Computed values

the reaction CH3CH2I* → C2H5* + I* on Co(0001) by optB88-vdW//rev-vdW-DF2 (remark: the same calculation in rev-vdW-DF2 missed its lab check; the barrier may be too low, as DFT didn't follow the whole path) → reaction barrier measured from the adsorbed reactant 0.25 eV, energy of the activated complex relative to the reactant in the gas phase -0.82 eV
surface reaction Al(N(CH₃)₂)3Cl(ads) → Al(N(CH₃)₂)2Cl(ads) + N(CH₃)₂(ads) on Al₃Sc(111) with mixed Al/Sc termination by optB88-vdW//rev-vdW-DF2 (remark: the same calculation in rev-vdW-DF2 missed its lab check) → reaction barrier measured from the adsorbed reactant 0.73 eV
reaction Rh(acac)(CO)2* → Rh(CO)2* + acac* on Rh(111) precovered with 5.1 O per nm², 1.57 nm² cell, acac: acetylacetonate by rev-vdW-DF2 (remark: this method missed its lab check on clean surfaces' barriers; the barrier may be too high, as the path starts above the reactants' lowest state) → reaction barrier measured from the adsorbed reactant 1.41 eV, energy of the activated complex relative to the reactant in the gas phase -1.14 eV, transition-state destabilisation relative to the clean surface, both energies referenced to the gas (positive = less stable) 1.18 eV
the reaction COOH* → CO* + OH* on Si-terminated Mo3Si(110) by r2SCAN+rVV10//rev-vdW-DF2 (remark: the same calculation in rev-vdW-DF2 missed its lab check; the saddle is mainly another motion than the bond's breaking) → reaction barrier measured from the adsorbed reactant 0.71 eV
the reaction CH3C* → CH2C* + H* on Ru(10-15) by RPBE//rev-vdW-DF2 → reaction barrier measured from the adsorbed reactant 0.37 eV
reaction Ta((CH3)3CN)(N(CH3)2)(NH3)* → Ta((CH3)3CN)(NH3)* + N(CH3)2* on N-terminated ε-TaN(10-11) by RPBE//rev-vdW-DF2 → reaction barrier measured from the adsorbed reactant 0.68 eV
reaction Cu(dmap)2* → Cu(CH3N(CH3)CH2C(CH3)O)(dmap)* + H* on Al-terminated θ-CuAl2(001) precovered with 3.8 CH3 per nm², 1.83 nm² cell, dmap: 1-dimethylamino-2-propoxide by optB88-vdW//rev-vdW-DF2 (remark: the same calculation in rev-vdW-DF2 missed its lab check on clean surfaces' barriers; the surface itself rearranges; the layer rearranges into a higher form than its reference, and a lower one may exist; the barrier may be too high, as the path starts above the reactants' lowest state; the search may have missed a lower arrangement of the layer) → reaction barrier measured from the adsorbed reactant 1.67 eV
reaction MoCp(CO)2(NO)* → Mo(cyclo[CCHCHCHCH])(CO)2(NO)* + H* on Mo(110) precovered with 1.1 (Cp) per nm², slab cell with a surface area of 1.75 nm² by optB88-vdW//rev-vdW-DF2 (remark: the same calculation in rev-vdW-DF2 missed its lab check on clean surfaces' barriers; it may split as it lands; the barrier may be too high, as the path starts above the reactants' lowest state) → reaction barrier measured from the adsorbed reactant 2.25 eV
H-elimination step cyclo[CH₂CH₂CH₂CH₂CH₂]* → cyclo[CH₂CH₂CH₂CH₂CH]* + H* on a RhAl(110) slab with Al/Rh termination by rev-vdW-DF2 (remark: this method missed its lab check) → reaction barrier measured from the adsorbed reactant 0.88 eV, energy of the activated complex relative to the reactant in the gas phase 0.29 eV
elementary step SiBr₃Cl* + * → SiBr₂Cl* + Br* on tetragonal MoSi₂(112) with Si termination by rev-vdW-DF2 (remark: this method missed its lab check) → reaction barrier measured from the adsorbed reactant 0.41 eV, energy of the activated complex relative to the reactant in the gas phase -0.12 eV
the reaction Si2Cl6* → SiCl2SiCl3* + Cl* on Si-terminated CoSi2(111) precovered with 2.7 Co per nm², 1.12 nm² cell by optB88-vdW//rev-vdW-DF2 (remark: the same calculation in rev-vdW-DF2 missed its lab check on clean surfaces' barriers; DFT didn't follow the whole path; the saddle is mainly another motion than the bond's breaking) → reaction barrier measured from the adsorbed reactant 0.05 eV, energy of the activated complex relative to the reactant in the gas phase -1.09 eV
dissociation step PF(a) → F(a) + P(a) on Ni₂Si(100) (δ phase, Ni termination, b < a < c) by optB88-vdW//rev-vdW-DF2 (remark: the same calculation in rev-vdW-DF2 missed its lab check) → reaction barrier measured from the adsorbed reactant 0.62 eV
reaction Mo(N(CH3)2)2(NH2)* → Mo(N(CH3)2)2(NH)* + H* on Mo/N-terminated β-Mo2N(001) by rev-vdW-DF2 (remark: this method missed its lab check) → reaction barrier measured from the adsorbed reactant 1.10 eV
SiH₃CH₂CHCH₂(ads) → CH₂CHCH₂(ads) + SiH₃(ads) on IrSi(011) with Si termination, axes b < a < c by optB88-vdW//rev-vdW-DF2 (remark: the same calculation in rev-vdW-DF2 missed its lab check; a pose with a barely broken bond is lower; it probably has a faster way to split) → reaction barrier measured from the adsorbed reactant 1.41 eV
the reaction TiF* → Ti* + F* on Si-terminated C49-TiSi2(021) (axes a < c < b) by r2SCAN+rVV10//rev-vdW-DF2 (remark: the same calculation in rev-vdW-DF2 missed its lab check) → reaction barrier measured from the adsorbed reactant 1.05 eV
the reaction Ti(cyclo[CCHCHCHCH])(N(CH3)2)3* → Ti(N(CH3)2)3* + cyclo[CCHCHCHCH]* on Al-terminated Al3Ti(110) by RPBE//rev-vdW-DF2 (remark: the barrier may be too low, as DFT didn't follow the whole path) → reaction barrier measured from the adsorbed reactant 0.66 eV
Ir(211): cyclo[C(CHCH₃)CHCHCHCH]* → cyclo[C(CHCH₂)CHCHCHCH]* + H* by r2SCAN+rVV10//rev-vdW-DF2 (remark: the same calculation in rev-vdW-DF2 missed its lab check) → reaction barrier measured from the adsorbed reactant 0.36 eV, energy of the activated complex relative to the reactant in the gas phase -4.17 eV
the reaction HCl* → Cl* + H* on Cu(111) by optB88-vdW//rev-vdW-DF2 (remark: the same calculation in rev-vdW-DF2 missed its lab check) → reaction barrier measured from the adsorbed reactant 0.25 eV, energy of the activated complex relative to the reactant in the gas phase 0.03 eV